compound	symmetry	functional	remark	formation energy [eV/atom]
Nb1 O6 Pb2 Sc1	R-3, no. 148	r²SCAN	-	-2.52
Ag1 Au4 Sn3	Pmm2, no. 25	PET-OMat-S (machine-learned potential)	-	-0.14
Br3 I1 Sr2	P-4m2, no. 115	HSE	doubtful: it includes the strain energy of another functional's geometry	-2.24
H2 Te1 Zr1	R3m, no. 160	AM05	-	-0.62